According to HSE06 + Boltzmann transport with a constant mean free path, ScAuAl (P-62c) (r2SCAN structure) (remark: the same calculation in r2SCAN missed its lab check; so anisotropic that a polycrystal's value can lie far from the mean) has a Hall carrier density at 295 K from the absolute value of the average Hall coefficient of 0.489 ×10²² cm⁻³ and a Hall-effect mobility at 295 K per nm of carrier mean free path of 4.45 cm²/Vs.

According to LAK + Boltzmann transport with a constant mean free path, tetragonal Hf2Ga (I4/mcm) (at the r2SCAN equilibrium geometry) (remark: the same calculation in r2SCAN missed its lab check) has a Hall carrier density at 295 K from the absolute value of the average Hall coefficient of 3.09 ×10²² cm⁻³ and a Hall-effect mobility at 295 K per nm of carrier mean free path of 1.68 cm²/Vs.

According to LAK + Boltzmann transport with a constant mean free path, hexagonal Nb4AlC3 (P63/mmc) (at the r2SCAN equilibrium geometry) (remark: the same calculation in r2SCAN missed its lab check; so anisotropic that a polycrystal's value can lie far from the mean) has a Hall carrier density at 295 K from the absolute value of the average Hall coefficient of 0.688 ×10²² cm⁻³ and a Hall-effect mobility at 295 K per nm of carrier mean free path of 4.12 cm²/Vs.

At the r2SCAN + Boltzmann transport with a constant mean free path level, hexagonal Hg (P6/mmm) (at the r2SCAN equilibrium geometry) (remark: this method missed its lab check; the lattice has imaginary phonons at 295 K in one or more functionals) shows a Hall carrier density at 295 K from the absolute value of the average Hall coefficient of 0.534 ×10²² cm⁻³ and a Hall-effect mobility at 295 K per nm of carrier mean free path of 3.78 cm²/Vs.

At the LAK + Boltzmann transport with a constant mean free path level, tetragonal CaAu2Si2 (I4/mmm) (at the r2SCAN equilibrium geometry) (remark: the same calculation in r2SCAN missed its lab check) shows a Hall carrier density at 295 K from the absolute value of the average Hall coefficient of 13.3 ×10²² cm⁻³ and a Hall-effect mobility at 295 K per nm of carrier mean free path of 0.313 cm²/Vs.

According to LAK + Boltzmann transport with a constant mean free path, La4Rh3 (I-43d) (r2SCAN structure) (remark: the same calculation in r2SCAN missed its lab check) has a Hall carrier density at 295 K from the absolute value of the average Hall coefficient of 3.41 ×10²² cm⁻³ and a Hall-effect mobility at 295 K per nm of carrier mean free path of 0.691 cm²/Vs.

According to LAK + Boltzmann transport with a constant mean free path, orthorhombic PdSn3 (Cmce) (structure optimized with r2SCAN, axes chosen so that a > c > b) (remark: the same calculation in r2SCAN missed its lab check) has a Hall carrier density at 295 K from the absolute value of the average Hall coefficient of 3.95 ×10²² cm⁻³ and a Hall-effect mobility at 295 K per nm of carrier mean free path of 0.817 cm²/Vs.

According to r2SCAN + Boltzmann transport with a constant mean free path, cubic LiRh2Ge (Fm-3m) (at the r2SCAN equilibrium geometry) (remark: this method missed its lab check) has a Hall carrier density at 295 K from the absolute value of the average Hall coefficient of 2.09 ×10²² cm⁻³ and a Hall-effect mobility at 295 K per nm of carrier mean free path of 2.72 cm²/Vs.

According to PBEsol + Boltzmann transport with a constant mean free path, tetragonal Pt5AlP (P4/mmm) (at the r2SCAN equilibrium geometry) (remark: the same calculation in r2SCAN missed its lab check) has a Hall carrier density at 295 K from the absolute value of the average Hall coefficient of 1.24 ×10²² cm⁻³ and a Hall-effect mobility at 295 K per nm of carrier mean free path of 1.30 cm²/Vs.

According to HSE06 + Boltzmann transport with a constant mean free path, NiAs-type PtBi (at the r2SCAN equilibrium geometry) (remark: the same calculation in r2SCAN missed its lab check) has a Hall carrier density at 295 K from the absolute value of the average Hall coefficient of 4.89 ×10²² cm⁻³ and a Hall-effect mobility at 295 K per nm of carrier mean free path of 1.29 cm²/Vs.

According to LAK + Boltzmann transport with a constant mean free path, tetragonal Pt5HgP (P4/mmm) (at the r2SCAN equilibrium geometry) (remark: the same calculation in r2SCAN missed its lab check) has a Hall carrier density at 295 K from the absolute value of the average Hall coefficient of 1.70 ×10²² cm⁻³ and a Hall-effect mobility at 295 K per nm of carrier mean free path of 2.29 cm²/Vs.

At the HSE06 + Boltzmann transport with a constant mean free path level, cubic PdP3 (Im-3) (at the r2SCAN equilibrium geometry) (remark: the same calculation in r2SCAN missed its lab check) shows a Hall carrier density at 295 K from the absolute value of the average Hall coefficient of 1.16 ×10²² cm⁻³ and a Hall-effect mobility at 295 K per nm of carrier mean free path of 2.09 cm²/Vs.

At the r2SCAN + Boltzmann transport with a constant mean free path level, AlTi4N3 MAX phase (at the r2SCAN equilibrium geometry) (remark: this method missed its lab check; the bands' parts of the mean Hall coefficient nearly cancel, so unequal scattering could change even its sign) shows a Hall carrier density at 295 K from the absolute value of the average Hall coefficient of 1.72 ×10²² cm⁻³ and a Hall-effect mobility at 295 K per nm of carrier mean free path of 0.685 cm²/Vs.

At the PBEsol + Boltzmann transport with a constant mean free path level, orthorhombic YPdGa (Pnma) (r2SCAN-optimized geometry with lattice parameters b < a < c) (remark: the same calculation in r2SCAN missed its lab check) shows a Hall carrier density at 295 K from the absolute value of the average Hall coefficient of 5.81 ×10²² cm⁻³ and a Hall-effect mobility at 295 K per nm of carrier mean free path of 0.703 cm²/Vs.

At the r2SCAN + Boltzmann transport with a constant mean free path level, Heusler LuNi2Sn (Fm-3m) (r2SCAN structure) (remark: this method missed its lab check) shows a Hall carrier density at 295 K from the absolute value of the average Hall coefficient of 3.80 ×10²² cm⁻³ and a Hall-effect mobility at 295 K per nm of carrier mean free path of 1.27 cm²/Vs.

According to LAK + Boltzmann transport with a constant mean free path, tetragonal SrPd2Bi2 (P4/nmm) (at the r2SCAN equilibrium geometry) (remark: the same calculation in r2SCAN missed its lab check; without dispersion, so weakly bound layers or chains may lie too far apart; so anisotropic that a polycrystal's value can lie far from the mean) has a Hall carrier density at 295 K from the absolute value of the average Hall coefficient of 2.39 ×10²² cm⁻³ and a Hall-effect mobility at 295 K per nm of carrier mean free path of 1.32 cm²/Vs.

At the LAK + Boltzmann transport with a constant mean free path level, BaTaSe3 (P63/mmc) (r2SCAN structure) (remark: the same calculation in r2SCAN missed its lab check; without dispersion, so weakly bound layers or chains may lie too far apart; so anisotropic that a polycrystal's value can lie far from the mean) shows a Hall carrier density at 295 K from the absolute value of the average Hall coefficient of 0.199 ×10²² cm⁻³ and a Hall-effect mobility at 295 K per nm of carrier mean free path of 6.03 cm²/Vs.

According to HSE06 + Boltzmann transport with a constant mean free path, CrB-type YSi (r2SCAN cell and atomic positions, with b > a > c) (remark: the same calculation in r2SCAN missed its lab check; so anisotropic that a polycrystal's value can lie far from the mean) has a Hall carrier density at 295 K from the absolute value of the average Hall coefficient of 6.10 ×10²² cm⁻³ and a Hall-effect mobility at 295 K per nm of carrier mean free path of 0.578 cm²/Vs.

At the r2SCAN with spin–orbit coupling + Boltzmann transport with a constant mean free path level, hexagonal Zr5Sn3Si (P63/mcm) (at the r2SCAN equilibrium geometry) (remark: the same calculation in r2SCAN missed its lab check; so anisotropic that a polycrystal's value can lie far from the mean) shows a Hall carrier density at 295 K from the absolute value of the average Hall coefficient of 3.79 ×10²² cm⁻³ and a Hall-effect mobility at 295 K per nm of carrier mean free path of 0.693 cm²/Vs.

According to r2SCAN + Boltzmann transport with a constant mean free path, orthorhombic BaZn5 (Cmcm) (DFT structure at the r2SCAN level, a axis longest and c shortest) (remark: this method missed its lab check) has a Hall carrier density at 295 K from the absolute value of the average Hall coefficient of 1.50 ×10²² cm⁻³ and a Hall-effect mobility at 295 K per nm of carrier mean free path of 2.15 cm²/Vs.

According to r2SCAN with spin–orbit coupling + Boltzmann transport with a constant mean free path, rhombohedral CaIr3Si7 (R-3c) (at the r2SCAN equilibrium geometry) (remark: the same calculation in r2SCAN missed its lab check) has a Hall carrier density at 295 K from the absolute value of the average Hall coefficient of 1.52 ×10²² cm⁻³ and a Hall-effect mobility at 295 K per nm of carrier mean free path of 1.17 cm²/Vs.

According to PBEsol + Boltzmann transport with a constant mean free path, tetragonal Nb5Pd4As4 (I4/m) (at the r2SCAN equilibrium geometry) (remark: the same calculation in r2SCAN missed its lab check) has a Hall carrier density at 295 K from the absolute value of the average Hall coefficient of 2.26 ×10²² cm⁻³ and a Hall-effect mobility at 295 K per nm of carrier mean free path of 1.09 cm²/Vs.

According to r2SCAN with spin–orbit coupling + Boltzmann transport with a constant mean free path, tetragonal Lu2Ni2In (P4/mbm) (at the r2SCAN equilibrium geometry) (remark: the same calculation in r2SCAN missed its lab check) has a Hall carrier density at 295 K from the absolute value of the average Hall coefficient of 23.3 ×10²² cm⁻³ and a Hall-effect mobility at 295 K per nm of carrier mean free path of 0.162 cm²/Vs.

According to r2SCAN + Boltzmann transport with a constant mean free path, CsCl-type ScAl (at the r2SCAN equilibrium geometry) (remark: this method missed its lab check; the bands' parts of the mean Hall coefficient nearly cancel, so unequal scattering could change even its sign) has a Hall carrier density at 295 K from the absolute value of the average Hall coefficient of 9.06 ×10²² cm⁻³ and a Hall-effect mobility at 295 K per nm of carrier mean free path of 0.350 cm²/Vs.

According to r2SCAN with spin–orbit coupling + Boltzmann transport with a constant mean free path, β′-TaRu (at the r2SCAN equilibrium geometry) (remark: the same calculation in r2SCAN missed its lab check; the lattice has imaginary phonons at 295 K in one or more functionals; the mean Hall coefficient's sign depends on the scattering that is assumed) has a Hall carrier density at 295 K from the absolute value of the average Hall coefficient of 9.45 ×10²² cm⁻³ and a Hall-effect mobility at 295 K per nm of carrier mean free path of 1.06 cm²/Vs.

According to HSE06 + Boltzmann transport with a constant mean free path, orthorhombic W3NiB3 (Cmcm) (crystal structure from r²SCAN, cell edges a, b, c in order of increasing length) (remark: the same calculation in r2SCAN missed its lab check) has a Hall carrier density at 295 K from the absolute value of the average Hall coefficient of 2.54 ×10²² cm⁻³ and a Hall-effect mobility at 295 K per nm of carrier mean free path of 1.65 cm²/Vs.

At the r2SCAN + Boltzmann transport with a constant mean free path level, hexagonal Zr5ZnSb3 (P63/mcm) (at the r2SCAN equilibrium geometry) (remark: this method missed its lab check; the bands' parts of the mean Hall coefficient nearly cancel, so unequal scattering could change even its sign) shows a Hall carrier density at 295 K from the absolute value of the average Hall coefficient of 2.51 ×10²² cm⁻³ and a Hall-effect mobility at 295 K per nm of carrier mean free path of 0.877 cm²/Vs.

According to r2SCAN + Boltzmann transport with a constant mean free path, Sc5Pt9Si7 (P-6) (r2SCAN structure) (remark: this method missed its lab check; so anisotropic that a polycrystal's value can lie far from the mean) has a Hall carrier density at 295 K from the absolute value of the average Hall coefficient of 0.553 ×10²² cm⁻³ and a Hall-effect mobility at 295 K per nm of carrier mean free path of 1.63 cm²/Vs.

At the LAK + Boltzmann transport with a constant mean free path level, tetragonal NaAlGe (P4/nmm) (at the r2SCAN equilibrium geometry) (remark: the same calculation in r2SCAN missed its lab check; so anisotropic that a polycrystal's value can lie far from the mean) shows a Hall carrier density at 295 K from the absolute value of the average Hall coefficient of 0.0372 ×10²² cm⁻³ and a Hall-effect mobility at 295 K per nm of carrier mean free path of 18.1 cm²/Vs.

According to LAK + Boltzmann transport with a constant mean free path, trigonal LiYCu2P2 (P-3m1) (at the r2SCAN equilibrium geometry) (remark: the same calculation in r2SCAN missed its lab check) has a Hall carrier density at 295 K from the absolute value of the average Hall coefficient of 0.292 ×10²² cm⁻³ and a Hall-effect mobility at 295 K per nm of carrier mean free path of 2.10 cm²/Vs.

At the LAK + Boltzmann transport with a constant mean free path level, hexagonal CsK2 (P63/mmc) (at the r2SCAN equilibrium geometry) (remark: the same calculation in r2SCAN missed its lab check) shows a Hall carrier density at 295 K from the absolute value of the average Hall coefficient of 1.34 ×10²² cm⁻³ and a Hall-effect mobility at 295 K per nm of carrier mean free path of 1.24 cm²/Vs.

According to r2SCAN with spin–orbit coupling + Boltzmann transport with a constant mean free path, tetragonal Pd5SnSi (P4/mmm) (at the r2SCAN equilibrium geometry) (remark: the same calculation in r2SCAN missed its lab check) has a Hall carrier density at 295 K from the absolute value of the average Hall coefficient of 1.57 ×10²² cm⁻³ and a Hall-effect mobility at 295 K per nm of carrier mean free path of 1.35 cm²/Vs.